Within LAK, D022 NbAl3 [I4/mmm, no. 139] is found to have an electronic DOS in a window of about ±0.2 eV centered on the Fermi energy of 0.138 states/eV per atom. Within rMS-RPBEl, Y2NiZn3 [Pmm2] (on the lattice of La2NiZn3) is found to have an electronic DOS in a window of about ±0.2 eV centered on the Fermi energy of 0.773 states/eV per atom. Within DFT-PBEsol, V4ZrC4 [I4/m, no. 87] is found to have an electronic DOS in a window of about ±0.2 eV centered on the Fermi energy of 0.562 states/eV per atom. Within SCAN+rVV10, AuAg [P4/nmm, no. 129] is found to have an electronic DOS in a window of about ±0.2 eV centered on the Fermi energy of 0.266 states/eV per atom and an energy difference ΔE with respect to the P21/m phase of 47.39 meV per atom. Ti3Pd2PtGe2Si [Amm2, no. 38] (uniaxially strained by +2% along [001]) was studied in DFT-r2SCAN, where its electronic DOS in a window of about ±0.2 eV centered on the Fermi energy equals 0.461 states/eV per atom, its E_strain equals 3.308 meV per atom and its σ (uniaxial, tension positive) equals 3.514 GPa. Within optB86b-vdW, Pt7Pd [Fm-3m] (at 3 GPa) is found to have an electronic DOS in a window of about ±0.2 eV centered on the Fermi energy of 1.872 states/eV per atom. Ni6AgAl2 [Fmmm, no. 69] was studied in DFT-r2SCAN, where its electronic DOS in a window of about ±0.2 eV centered on the Fermi energy equals 0.800 states/eV per atom. MgSnAs2 [Cm, no. 8] was studied in MS-B86bl, where its electronic DOS in a window of about ±0.2 eV centered on the Fermi energy equals 0.070 states/eV per atom. Within PBEsol+SOC, Pu2Pt2Ge [P4/mbm, no. 127] (remark: not the ground state) is found to have an electronic DOS in a window of about ±0.2 eV centered on the Fermi energy of 2.456 states/eV per atom, a highest spin magnetic moment among all atomic sites of 4.485 μ_B and a maximum absolute site-resolved orbital moment m_orb of 2.491 μ_B. V6PdGa [Pm-3] was studied in PBEsol+SOC, where its electronic DOS in a window of about ±0.2 eV centered on the Fermi energy equals 1.700 states/eV per atom, its highest spin magnetic moment among all atomic sites equals 0.078 μ_B and its maximum absolute site-resolved orbital moment m_orb equals 0.003 μ_B. In2Zr2Se3S3 [Pm, no. 6] was studied in DFT-PBEsol, where its electronic DOS in a window of about ±0.2 eV centered on the Fermi energy equals 0.524 states/eV per atom, its Voigt–Reuss–Hill shear modulus equals 19.64 GPa, its polycrystalline Young's modulus (Hill) equals 47.42 GPa, its polycrystalline Poisson's ratio ν (Hill average) equals 0.207, its isotropic aggregate VP equals 3.151 km/s and its transverse wave speed cT in a polycrystalline solid equals 1.915 km/s. Ca2Pd2InSn3 [Cm, no. 8] was studied in DFT (LDA), where its electronic DOS in a window of about ±0.2 eV centered on the Fermi energy equals 0.384 states/eV per atom. Nb6FeRu [Pm-3, no. 200] was studied in DFT (LDA), where its electronic DOS in a window of about ±0.2 eV centered on the Fermi energy equals 0.785 states/eV per atom. Within TM, Ru2FeAl [Fm-3m] (+1.6% biaxial strain in the (110) plane, other dimensions held) (remark: not the ground state) is found to have an electronic DOS in a window of about ±0.2 eV centered on the Fermi energy of 0.690 states/eV per atom, an average band velocity magnitude at EF of 3.134 10⁵ m/s, a spin polarisation of the electronic states near the Fermi level of 72.23 % and a highest spin magnetic moment among all atomic sites of 2.726 μ_B. In2Ga2Te3O3 [Cm] was studied in rev-vdW-DF2, where its electronic DOS in a window of about ±0.2 eV centered on the Fermi energy equals 0.099 states/eV per atom. Within mBEEF, MgLa2TaO6 [R-3] (remark: doubtful: a missing or small moment may come from starting with too little spin, or none) is found to have an electronic DOS in a window of about ±0.2 eV centered on the Fermi energy of 0.430 states/eV per atom.